Computed values

formula & symmetry & system & method & remark & result \\
\hline
the reaction Ti(CH3)Br3* → TiBr3* + CH3* on Al-terminated Al3Ti(110) & - & - & r2SCAN+rVV10//rev-vdW-DF2 & this method puts whole depositions too far uphill; may include the slab's own magnetism; the program warned about an electronic state & reaction energy at infinite separation of the adsorbed species 0.22 eV \\
reaction Ir(EtCp)(cod)* → Ir(cyclo[C(CHCH3)CHCHCHCH])(cod)* + H* on Al/Ir-terminated IrAl(110) & - & cod: 1,5-cyclooctadiene & r2SCAN+rVV10//rev-vdW-DF2 & the same calculation in rev-vdW-DF2 missed its lab check & reaction barrier measured from the adsorbed reactant 0.60 eV; transition-state energy relative to the gas-phase reactant -0.55 eV \\
gaseous In(SH)⁻ & - & doublet, anion of: (sulfanyl)indium & ωB97X-D3(BJ) & - & Hirshfeld charge q(In) -0.51 e; total Hirshfeld charge of the mercapto group -0.49 e; In Hirshfeld spin population 0.93; Hirshfeld spin population on the sulfanyl ligand 0.07 \\
amorphous oxide with a metal composition of In:Ga:Zn = 3:1:2 & - & O atom (bonded to 2 In and 1 Ga; 2.82 Å from the defect) at an O vacancy holding two H (charge +2; as one H on metal and a hydroxyl; the missing O was bonded to 4 In; nearest metals In at 2.0 Å, In at 2.2 Å, In at 2.3 Å, In at 2.5 Å and Ga at 3.5 Å) & r²SCAN & not checked against measurements; a learned potential made the glass; includes a lasting rearrangement of the glass; without the cell's charged background, about 0.2 eV higher per unit of positive charge; with the core hole its sign may differ & initial-state ΔBE(O 1s) vs. the O mean in the defect-free film 0.70 eV; defect-induced initial-state shift in the O 1s binding energy of the same atom 0.24 eV \\
a free-standing (001) film of 6 cation layers cut from polar orthorhombic (Pca21) ZrO2 & - & polar axis c, with 1 × (O replaced by NH) on each face per 27 Å² cell, faces named by its polarization as cut & one-shot HSE06 on r2SCAN+rVV10 orbitals and geometries & not checked against measurements; the film left that phase as it relaxed, and what it became depends on the search; sensitive to the arrangement of H; the k-mesh can miss a band edge & ionization potential of the positively poled surface 6.09 eV; ionisation potential at the negatively polarised face 6.09 eV; E_ea (positively polarised face) 2.02 eV; electron affinity χ of the negatively poled surface 2.01 eV; theoretical band gap E_g (counting any surface states) 4.08 eV \\
Ir (iridium) & No. 225 & cleavage fracture along a (111) sheet of H_i defects, hydrogen sheet concentration 3.91/nm², equivalent to 1 in every 4 primitive planar cells, neutral supercell, split at an interlayer distance of 2.22 Å & RPBE on rescaled r2SCAN geometries & - & change in relaxed work of separation per H atom (bulk-to-surface segregation energy, negative if embrittling) -1.50 eV; change in relaxed work of separation ΔW_sep/W_sep,0 relative to the pure crystal -22.1 % \\
In4AsP3 & P-43m & Sn on P's site, an ordered alloy & r2SCAN+rVV10 & - & net atomic charge of Sn from Bader analysis, defect charge state +1 -0.16 e; net atomic charge of Sn from Bader analysis, defect charge state 0 -0.26 e; net atomic charge of Sn from Bader analysis, defect charge state -1 -0.34 e \\
the product complex of the gas-phase abstraction WBr5 + CH3 → WBr4 + CH3Br & - & triplet & PW6B95-D3(BJ)//ωB97X-D3(BJ) & not checked against measurements; strong spin-orbit coupling is left out & H_rel (298 K, separated reactants as zero) -145.4 kJ mol⁻¹ \\
TiO₂ in the anatase structure with Ti-site substitution of 1 Sn per 8 f.u. & - & pseudomorphic (101) layer, biaxial strain ε_∥ = -2%, sp. gr. Cm & r2SCAN+rVV10 & not checked against measurements & mean bond distance around Ti 1.937 angstrom; smallest nearest-neighbor distance around Ti 1.874 angstrom; effective coordination number (ECN) of titanium 5.9; greatest distance of any Ti atom from its ideal site 0.11 angstrom; mean bond distance around Sn 2.021 angstrom; smallest nearest-neighbor distance around Sn 1.984 angstrom \\
Σ19 (331)[1-10] symmetric tilt grain boundary in rock-salt TaC & - & - & RPBE & not checked against measurements & σ_GB (grain boundary energy) 1.813 J/m2 \\
the aqueous cleavage of the Ge-H bond of Ge(OH)3-H by OH⁻ & - & 3 further explicit waters, etchant at 1 mol/L, associative path & LC-ωPBE-D3(BJ)/SMD//B3LYP-D4 & this method missed its lab check; the change with temperature is unreliable; ωB97M-V's barriers for Ge and SiGe are far above those from measured etch rates & log10 of the pseudo-first-order Eyring rate constant per bond in s⁻¹ at 80 °C and 1 mol/L etchant -3.5 \\
gas-phase reaction BMe2(Me-amd) → BMe2 + Me-amd & - & Me-amd: N,N'-dimethylacetamidinato & a collision-limit estimate on ωB97M(2)//PBE0-D3(BJ) & not checked against measurements & log10 of the upper limit to the high-pressure-limit rate constant (s⁻¹) at 200 °C -35.6; log10 of the upper limit to the high-pressure-limit rate constant (s⁻¹) at 300 °C -25.9; log10 of the upper limit to the high-pressure-limit rate constant (s⁻¹) at 400 °C -19.0 \\
amorphous In-Ga-Zn oxide (In:Ga:Zn = 4:2:3) & - & In atom (with a share of the trapped electrons; neighbours O at 2.09, 2.20, 2.20 and 2.33 Å; nearest metal In at 2.75 Å; 2.15 Å from the defect) at an O vacancy holding one H (charge -1; as H on metal; the missing O was bonded to 3 In; nearest metals In at 1.7 Å, In at 2.1 Å, In at 2.3 Å, Ga at 3.0 Å and Zn at 3.1 Å) & HSE06 ΔSCF on r2SCAN geometries & not checked against measurements; a learned potential made the glass; it may ionize in a larger cell; metals trap two of the electrons, and in HSE06 such forms are almost never as stable as charge +1; without the cell's charged background, about 0.2 eV higher per unit of positive charge & In 3d core-level shift (CLS) from the mean In binding energy in the pristine film -0.42 eV \\
α-Al2O3 & R-3c & interstitial W & G0W0@r2SCAN + r2SCAN relaxation energies & a lower state may be missing; spin-orbit coupling matters here, and is left out; less sure for a partly filled d or f shell; an unsure finite-size correction; the host's gap may be too narrow; the guest may have taken a host atom's site; not converged with the cell's size; not checked against measurements & (+6/+5) transition level above the valence band 1.82 eV \\
CuAl$_2$ & I4/mcm & B atom occupying a Cu lattice site & RPBE + defect scattering theory & not checked against measurements & Δρ_0,avg/c in the dilute limit 2.61 μΩ cm per at.% \\
P21/c Hf₀.₅Zr₀.₅O₂ with 6.25% of the cations replaced by Sc and 6.25% by Ta & - & σ = 0, single SQS configuration, Hf₁₄Zr₁₄Sc₂Ta₂O₆₄ & GGA-PBEsol & - & average clamped static dielectric constant 19.8; smallest principal value of ε_r^S (static) 16.2; median principal value of the static relative permittivity tensor, constant strain 20.7; highest principal component of the static clamped-strain permittivity 22.7 \\